Task: estimate the PBEsol result for a slab cut parallel to the (110) plane of Mg2Sc2MnS6 (thickness: approx. 10 Å, indexing: ordered cell, substitution: O for outermost S).
Answer: IP 3.84 eV

Task: estimate the HSE06+D3 result for a sheet of Re2SSe3 in P-1 (1 layer).
Answer: IP 5.83 eV

Task: estimate the r2SCAN result for the PBr5(010) surface in Pbcm (d_slab = 8.8 Å).
Answer: IP 6.44 eV

Q: What does LDA give for sulfur incorporated on the selenium sublattice (S_{Se}) in a sheet of HgTeSe2 (1 out of 24)?
A: The IP is 5.53 eV.